Simulation summary

Calculations on Mg2SnGeO6 (R3) with revPBE yield a mean electron effective mass of 0.31 m_e.